First-principles data

[ωB97M-V/C-PCM//B3LYP-D4] F⁻-mediated Ge–Ge scission of GeH(GeH3)(SiH3)-GeH3 (a cluster representing SiGe) in aqueous medium, direct mechanism with no adduct intermediate, 3 additional explicit waters, etchant concentration 1 mol/L (remark: this method missed its lab check; no saddle was found, so a constrained structure stands in for it): Gibbs energy at 25 °C of transition state 1 (Ge–F formation with Ge–Ge scission) with respect to the infinitely separated reactants = 147.7 kJ/mol
[LC-ωPBE-D3(BJ)/SMD//B3LYP-D4] water-induced Si–O bond scission in aqueous Si(OSiH3)3-OSiH3 (a molecular model of SiO2), extra explicit H2O: 3, medium: pure water, mechanism: associative (remark: this method missed its lab check; in ωB97M-V/SMD it lies below a neighboring minimum, so is no barrier from that side): ΔG of TS1 for Si-O bond formation at 25 °C with respect to the separate reactants = 62.3 kJ/mol, TS2 free energy referenced to the free reactants (H-transfer step, T = 25 °C) = 79.6 kJ/mol, Gibbs energy of the third activated complex (breaking of the Si-O bond and transfer of H) minus that of the separated reactants at 25 °C = 77.0 kJ/mol
[LC-ωPBE-D3(BJ)/SMD//B3LYP-D4] Si-Si bond cleavage in SiF3-SiH3 (a cluster model of silicon) by HF2⁻ in aqueous solution, 3 additional explicit H₂O, etchant at 1 mol L⁻¹, associative reaction path (remark: this method missed its lab check; in ωB97M-V/SMD it lies below a neighboring minimum, so is no barrier from that side): ΔG of TS1 for Si-F bond formation at 25 °C with respect to the separate reactants = 21.1 kJ/mol
[r2SCAN-D4/SMD//B3LYP-D4] oxidation of Ge(SiH3)(OH)2-SiH3 (cluster representation of SiGe) at its Ge–Si bond by the aqueous H2O2/H3O⁺ system, nonconcerted oxidation, 3 additional explicit H₂O, 1 M preformed etchant complex (remark: this method missed its lab check; in ωB97M-V/SMD it lies below a neighboring minimum, so is no barrier from that side): G(TS1) − ΣG(isolated reactants) at 25 °C (Si–O bond formation and 2 H transfers) = 56.3 kJ/mol